Computed values

According to r²SCAN, the Cu-Au-Ga compound CuAuGa$_4$ (P4/mmm) has an average partial charge on copper by Bader partitioning of -0.52 e, an average partial charge on gold by Bader partitioning of -1.08 e and an average partial charge on gallium by Bader partitioning of 0.40 e.

According to r²SCAN, the Mg-Pd compound Mg$_5$Pd (Pmma) has an average partial charge on magnesium by Bader partitioning of 0.85 e and an average partial charge on palladium by Bader partitioning of -4.25 e.